According to PBEsol + non-self-consistent spin-orbit coupling on rescaled r2SCAN geometries, an unsupported (110) film with a thickness of 1.48 nm, made of AlRu (#221) (d = 7 ML, current parallel to [001], T = 300 K) (remark: not checked against measurements; functionals differ widely on its moments) has a ballistic conductance per unit width of 20.9 G₀/nm, a G_ballistic/A of 1.10 ×10¹⁵ S/m², a ballistic conductance per area normalized to the bulk value of 0.871 and a conductivity relative to bulk at the same constant relaxation time of 0.705.
At the r²SCAN level, the (10-10) surface of Al2O3 (R-3c) (corundum-type structure, 12.4 Å slab, relaxed in the 1×1 cell, cut between atomic planes 1.15 Å apart, with O outermost on both sides, for the O atom 0.02 Å below the outermost atom) (remark: may depend on the slab's thickness) shows an outward relaxation relative to the bulk-terminated position of 0.13 Å, a displacement parallel to the surface from the ideal bulk site of 0.24 Å, a q_Bader of -1.62 e and a minimum O-Al distance of 1.693 Å.
At the r2SCAN+rVV10 level, a C atom (bonded to 2 H and 2 C; one of 2 alike) of intact adsorbed tricarbonyl(1,3-cyclohexadiene)ruthenium on bare TiN(100) (coverage 0.86 per nm²) shows a shortest C–H bond length of 1.09 Å, a longest C–H bond of 1.10 Å, a minimum bond distance r_min(C–C) of 1.51 Å, a maximum C–C bond length of 1.53 Å and a height h above the top non-H atom of the adsorbate-free slab of 4.9 Å.
According to r2SCAN+rVV10, the etch step (*O)2SiF2 + H2O(g) + H2O(g) → (*O)SiF2(OH) + *OH + H2O(g) (H2O breaking the Si-O back bond, with a second H2O as the proton's relay) on α-quartz SiO2(0001) with 9.7 geminal silanols per nm² (1.44 nm² cell) has an E_HOMO − E_vac of the slab (after the step, any gaseous product desorbed) of -8.19 eV, a vacuum-referenced energy of the slab's lowest unoccupied state after reaction and desorption of any volatile product of -1.91 eV and an outward surface dipole change per cell from before to after the step, with any gas-phase product removed of 0.03 e Å.
According to LAK on r2SCAN geometries, an In atom (bonded to 6 O at 2.13 to 2.35 Å) in a-InGaZnO4 obtained at a quenching rate of 270 K ps⁻¹ (pristine, quenched model 5) (remark: such values missed their lab check, which had only other elements; a learned potential made the glass; the sign means little, as η is near 1) has a C_Q(¹¹⁵In) of -93 MHz.
According to r2SCAN-D4//ωB97X-D3(BJ), the gas-phase dissociation RhCp(PMe3) → Rh(PMe3) + Cp (remark: not checked against measurements; a ground state's spin is unsure) has a bond dissociation energy at 0 K of 3.06 eV.
At the DD-PBE0 level, nitrogen incorporated in place of oxygen in an amorphous oxide of In, Ga and Zn in the atomic ratio 2:1:3 (on a fourfold O site with Zn (1.98, 2.02 Å) and In (2.07, 2.23 Å) neighbors in the pristine host, Fermi energy at the conduction band edge, with respect to ½N2 and ½O2) (remark: a learned potential made the glass; not checked against measurements, and a related check on crystals missed; a single hole may be bound too weakly; one site in one model) shows an E_f (q = 0) of 5.05 eV.
According to scalar-relativistic Hartree-Fock, an isolated neutral H–C atom pair (state: lowest found, energy reference: free atoms) (remark: not checked against measurements) has an interatomic potential at 0.05 Å of 1334.5 eV, an interatomic potential at 0.07 Å of 868.2 eV, an interatomic potential at 0.1 Å of 536.3 eV, an interatomic potential at 0.125 Å of 391.1 eV, an interatomic potential at 0.15 Å of 299.3 eV and an interatomic potential at 0.2 Å of 191.1 eV.
At the ωB97M-V//PBE0-D3(BJ) level, the gas-phase reaction Al(C2H5)2(dmap) → Al(CH3N(CH3)CHCH(CH3)O)(C2H5) + C2H6 (dmap: 1-dimethylamino-2-propoxide) (remark: not checked against measurements) shows a ΔrH(298 K) of 158.1 kJ mol⁻¹.
At the ωB97M-V//ωB97X-D3(BJ) level, the gas-phase dissociation IrCp(CO)(NCMe)⁺ → Ir(CO)(NCMe) + Cp⁺ (NCMe: acetonitrile) (remark: not checked against measurements) shows an E_diss at 0 K of 5.43 eV.
According to CCSD(T)//PBE0-D3(BJ), the gas-phase reaction SiH2(NHtBu)2 → SiH2(NH2)(NHtBu) + Me2C=CH2 (remark: not checked against measurements) has a Δ‡H at 298 K (one step) of 303.1 kJ mol⁻¹.
At the RPBE//rev-vdW-DF2 level, the bond scission of adsorbed NBN that gives BN* and N* on molybdenum (110) shows a forward barrier Ea,fwd, referenced to the adsorbed reactant of 0.96 eV.
According to DFT-LDA, O-substituted wurtzite AlN (anion-site fraction 6.25%) with compensating cation vacancies (cation-site fraction 2.08%) ((0001) film at +1% biaxial strain, Al47N45O3 cell, single domain) (remark: not checked against measurements) has a second-order elastic constant C11 of 362 GPa, a second-order elastic constant C12 of 124 GPa, a second-order elastic constant C13 of 109 GPa, a second-order elastic constant C33 of 321 GPa and a second-order elastic constant C44 of 115 GPa.
According to r²SCAN, an interstitial O2 molecule in a-InGaO with In:Ga = 1:1 (charge -2, as a peroxide ion, with O bonded to Ga at 2.00 Å, In at 2.32 Å, and O bonded to Ga at 2.10 Å, In at 2.31 Å, In at 2.53 Å) (remark: a learned potential made the glass) has a distance between the two bonded oxygen atoms of 1.473 Å, a highest harmonic wavenumber of the defect with the host atoms frozen of 876 cm⁻¹ and an average partial charge of that oxygen from Bader analysis of -0.71 e.
At the transition-state theory on optB88-vdW//r2SCAN+rVV10 level, the reaction HfCpCl3 → Hf(C5H5)Cl2* + Cl* (HfCpCl3 = trichloro(cyclopentadienyl)hafnium) at a full inhibitor layer of acetylacetone (enol) (bound by Hacac → C5H7O2* + ½ H2; 2.7 per nm²), less one molecule per cell, on clean W(110) (1.48 nm² supercell, gas pressure 10 Pa) (remark: not checked against measurements; with estimated vibrations) shows an Arrhenius Ea of the reaction from the adsorbed state at 250 °C of 0.38 eV, a log10[k(250 °C)/s⁻¹] for the adsorbed precursor state reacting of 9.5, a log10 kr (reverse reaction, kr in s⁻¹) at 250 °C of 11.3 and a log10 of the forward turnover frequency in s⁻¹ at 250 °C, neglecting the reverse reaction of 4.1.
At the PBEsol on HSE06 geometries level, Al_{i} in w-AlN (charge +2, spin 1/2, about C3v symmetry, nucleus: Al with 3 N at 1.83 Å and 6 Al at 2.41 Å, part of the defect and with the most spin) (remark: this charge is never the stable one) shows a quadrupole coupling constant CQ(²⁷Al) of -5.16 MHz and a spin density integrated over the atom's Voronoi cell of 0.342 electrons.
At the RPBE ΔSCF on r2SCAN+rVV10 geometries level, an O atom (bonded to 3 Ru of the surface) of the adsorbed product of the step RuO4 → RuO3* + O* on clean Ru(0001) (at a coverage of 0.99/nm²) (remark: not checked against measurements; the product may have lower forms) shows a BE(O 1s) + Φ(adsorbate-free surface) − BE(O 1s, O bonded to Ru in RuO4 gas) of -3.90 eV.
At the ωB97X-D3(BJ) level, gaseous Se(vinyl)Cl (name: chloro(vinyl)selenium) shows a center–ligand internuclear distance R(Se–C) of 1.887 Å, a Se–Cl distance of 2.147 Å and a C–Se–Cl valence angle of 100 °.
According to PBEsol with a finer k-mesh on r2SCAN+rVV10 geometries, an orthorhombic (Pca2_1) Hf0.5Zr0.5O2(001) ferroelectric capacitor with W(110) electrodes at zero bias (8 cation planes thick, ordered alloy, bcc W strained to fit the film, abrupt single-domain model, polarization counted from cubic fluorite, with W in place of all the outermost cations and 1 O added for each outermost cation at its top interface) (remark: not checked against measurements) has a net energy change on reversing the polarization from down to up of -0.29 J/m2.
At the r2SCAN+rVV10 level, one N2 molecule in amorphous hydrogenated silicon nitride (SiN:H) with 20 atomic percent hydrogen (simulation cell Si44N62H26) (energetically preferred site in one glass model, centered 2.23 Å from the nearest atom of the unperturbed network, closest approach N–H at 2.23 Å) (remark: not checked against measurements; the glass is a bond-switching model; for the intact gas, which may also react with the glass) shows an incorporation energy relative to the isolated gas species (negative if bound) of 0.10 eV and a change in zero-point energy on dissolution of 0.05 eV.
According to r²SCAN, the Si_Cu-N_i pair in Cu (#225) (cell with 108 lattice sites, defect–defect distance 4.04 Å, 1 bridging host atom, N 6-fold coordinated to Cu) (remark: not checked against measurements; may not be converged with the k-mesh) has a binding energy (positive for attraction) of 0.006 eV.
According to ωB97X-D3(BJ), gaseous Ag(OH)⁻ (doublet, anion of: hydroxosilver) has a harmonic vibrational frequency of mode 1 of 3 (ascending order) of 374 cm⁻¹, a harmonic vibrational frequency of mode 2 of 3 (ascending order) of 597 cm⁻¹ and a harmonic vibrational frequency of mode 3 of 3 (ascending order) of 3851 cm⁻¹.
At the PBEsol on HSE06 geometries level, the (V_{Si}–H_{i}) defect complex in diamond cubic Si (charge 0, spin 1/2, about Cs symmetry, nucleus: H with 1 Si at 1.49 Å, part of the defect, 2.85 Å from the atom with the most spin) shows a ¹H Fermi contact coupling of 1.69 MHz, a ¹H dipolar hyperfine coupling T (A∥ = a_iso + 2T) of 2.82 MHz and a spin density integrated over the atom's Voronoi cell of 0.039 electrons.
According to GGA-PBEsol, the band of the rock of CH3 bonded to N (the lower in wavenumber of 2 such; 3 modes per cell) at the reacting site after the step O-H* + Hf(NEtMe)4 → O-Hf(NEtMe)3* + HNEtMe on fully passivated Ge(100)-2×1 with one OH on each dimer atom along one side of the row and one H on each along the other (cell area 1.3 nm²) (remark: not checked against measurements; the product may have lower forms; rough, from few k-points) has an IR intensity per cell summed over both in-plane directions of 13 km/mol.
According to r2SCAN+rVV10 on rescaled rev-vdW-DF2 geometries, Al in place of one Ti atom 1.3 Å below the Al-terminated Al3Ti(110) surface (remark: the same calculation in rev-vdW-DF2 missed its lab check on pure metals) has an E_f(Al_Ti) with respect to solid Al and Ti of 1.86 eV and a segregation energy E_seg with respect to the same type of site at a depth of 4.0 Å (negative if this site is favoured) of 0.02 eV.
According to HSE, beta-BiPd (r2SCAN-optimized geometry with lattice parameters b < a < c) has a ρλ along the a axis at constant λ of 14.6 ×10⁻¹⁶ Ω m², a b-axis ρ₀λ figure of merit in the constant-mean-free-path approximation of 14.4 ×10⁻¹⁶ Ω m², a product of bulk resistivity and electron mean free path for current along c, with constant mean free path of 15.7 ×10⁻¹⁶ Ω m² and a ratio λ/⟨σ⟩ of mean free path to direction-averaged conductivity (constant λ) of 14.9 ×10⁻¹⁶ Ω m².
At the B3LYP-D4/C-PCM with no outer waters level, [Au(C3H3O4)(OH)]- (solvent: water) (linear, singlet, ligand bound by 1 carboxyl O, protonated at carboxyl O; ligand, in any protonation state: malonate) shows an O–H distance for the bond involving the most positive hydrogen atom of 1.018 Å, a ZPE of 204.2 kJ mol⁻¹ and a co-ordination number of the gold centre of 2.
At the r2SCAN + one-dimensional multiphonon theory with HSE06 coupling level, Se on O's site in monoclinic HfO2 (P21/c) (on the O site with 3 Hf neighbours at a mean 2.08 Å, net spin 0 μB at charge +2 and 1 μB at charge +1) (remark: it has rearranged away from the named sites; one charge is never the lowest (negative U); the host also self-traps holes; depends on where the coupling is taken; such values missed their lab check badly, and real capture can be far faster) shows a direct multiphonon hole capture cross-section at 300 K, charge state +1 of 2.4e-17 cm².
According to r2SCAN on HSE06 geometries, V_{Zr} in zircon (ZrSiO4) (charge -3, spin 1/2, about Cs symmetry, nucleus: Zr with 8 O at 2.13 to 2.28 Å, 4.59 Å from the atom with the most spin) (remark: this charge is never the stable one; the state is in doubt) has a CQ(⁹¹Zr) of -21.9 MHz and a spin density integrated over the atom's Voronoi cell of -0.001 electrons.
At the DLPNO-CCSD(T)/CBS//B3LYP-D4 plus ωB97M-V/SMD solvation level, HF-induced Si–Si bond scission in the silicon model cluster SiH2(OH)–SiH3 in the aqueous phase (3 additional explicit water molecules, 1 M etchant, associative mechanism) (remark: this method missed its lab check; the change with temperature is unreliable) shows a common logarithm of the transition-state theory (TST) rate per bond per second in 1 molar etchant at 80 °C of -2.5.
According to HSE, Br on N's site in free-standing monolayer h-BN (remark: a lower bound, as the guest's own compounds aren't counted; not checked against measurements) has a formation energy of the neutral defect (B-rich, Br from solid Br) of 2.62 eV and a formation energy of the neutral defect (N-rich, Br from solid Br) of 5.29 eV.
According to harmonic transition-state theory on rev-vdW-DF2, the reaction Sc(C2H5)Cp2* + H* → ScCp2* + C2H6* on Al/Sc-terminated Al3Sc(111) (remark: this method missed its lab check on barriers) has a log10 of the forward rate constant in site⁻¹ s⁻¹ at 200 °C and unit coverages of 3.0, a log10 of the forward rate constant in site⁻¹ s⁻¹ at 300 °C and unit coverages of 4.9, a log10 of the forward rate constant in site⁻¹ s⁻¹ at 400 °C and unit coverages of 6.2 and a log10 of the reverse rate constant in s⁻¹ at 300 °C, per site at unit coverages of -1.4.